DFT results

We ran r2SCAN meta-GGA on As2 O6 Pt1 in P-31m, No. 162 and found that its spin-spiral stabilization energy relative to the most stable collinear configuration is 0.2 meV per magnetic atom.
We ran r2SCAN meta-GGA on Mo1 Ni3 O6 in R3, No. 146 and found that its spin-spiral stabilization energy relative to the most stable collinear configuration is 0.0 meV per magnetic atom, its spin-spiral twist rate q is 0 ° per nm, its deviation from collinearity of the nearest mutually rotated spins in the spin spiral is 0.00 degrees and its portion of the energy cost of twisting the magnetic order offset by frustrated couplings is 0.00 %.
When CuPtO2 in I4122 is calculated with r2SCAN+U, the spin-spiral stabilization energy relative to the most stable collinear configuration is 0.0 meV per magnetic atom, the spin-spiral twist rate q is 0 ° per nm and the deviation from collinearity of the nearest mutually rotated spins in the spin spiral is 0.00 degrees.
When Cu3 Fe1 O9 Sc4 in P-6m2, No. 187 is calculated with r2SCAN+U, the spin-spiral stabilization energy relative to the most stable collinear configuration is 15.7 meV per magnetic atom, the spin-spiral twist rate q is 739 ° per nm, the pitch length of the magnetic spiral is 5 Å and the deviation from collinearity of the nearest mutually rotated spins in the spin spiral is 60 degrees.
When Li1 Mn1 P1 in Pnma, No. 62 is calculated with r2SCAN meta-GGA, the spin-spiral stabilization energy relative to the most stable collinear configuration is 1.8 meV per magnetic atom, the spin-spiral twist rate q is 139 ° per nm, the pitch length of the magnetic spiral is 26 Å and the deviation from collinearity of the nearest mutually rotated spins in the spin spiral is 15 degrees.
We ran r2SCAN+U on Gd2 Ni1 O4 in I4/mmm, No. 139 and found that its spin-spiral stabilization energy relative to the most stable collinear configuration is 0.0 meV per magnetic atom, its portion of the energy cost of twisting the magnetic order offset by frustrated couplings is 100 %, its deviation from collinearity of the nearest mutually rotated spins in the spin spiral is 0.00 degrees and its spin-spiral twist rate q is 0 ° per nm.
We ran r2SCAN meta-GGA on Ba4 Ir1 O8 in C2/m, No. 12 and found that its spin-spiral stabilization energy relative to the most stable collinear configuration is 1.2 meV per magnetic atom, its spin-spiral twist rate q is 225 ° per nm, its pitch length of the magnetic spiral is 16 Å and its deviation from collinearity of the nearest mutually rotated spins in the spin spiral is 68 degrees.
When Fe2 O6 W1 in P-31m, No. 162 is calculated with r2SCAN meta-GGA, the spin-spiral stabilization energy relative to the most stable collinear configuration is 0.0 meV per magnetic atom, the spin-spiral twist rate q is 0 ° per nm, the deviation from collinearity of the nearest mutually rotated spins in the spin spiral is 0.00 degrees and the portion of the energy cost of twisting the magnetic order offset by frustrated couplings is 5 %.
We ran r2SCAN meta-GGA on Ir3 Mn1 in Pm-3m, No. 221 and found that its spin-spiral stabilization energy relative to the most stable collinear configuration is 0.0 meV per magnetic atom, its spin-spiral twist rate q is 0 ° per nm, its deviation from collinearity of the nearest mutually rotated spins in the spin spiral is 0.00 degrees and its portion of the energy cost of twisting the magnetic order offset by frustrated couplings is 85 %.
When Bi25 Fe1 O40 in P23, No. 195 is calculated with r2SCAN+U, the spin-spiral stabilization energy relative to the most stable collinear configuration is 0.0 meV per magnetic atom, the deviation from collinearity of the nearest mutually rotated spins in the spin spiral is 0.00 degrees and the spin-spiral twist rate q is 0 ° per nm.
When In6 Ir1 O12 in R-3, No. 148 is calculated with r2SCAN meta-GGA, the spin-spiral stabilization energy relative to the most stable collinear configuration is 0.0 meV per magnetic atom, the portion of the energy cost of twisting the magnetic order offset by frustrated couplings is 70 %, the deviation from collinearity of the nearest mutually rotated spins in the spin spiral is 0.00 degrees and the spin-spiral twist rate q is 0 ° per nm.
When Fe1 O2 Zn1 in Cm, No. 8 is calculated with r2SCAN+U, the spin-spiral stabilization energy relative to the most stable collinear configuration is 0.0 meV per magnetic atom, the spin-spiral twist rate q is 0 ° per nm, the deviation from collinearity of the nearest mutually rotated spins in the spin spiral is 0.00 degrees and the portion of the energy cost of twisting the magnetic order offset by frustrated couplings is 80 %.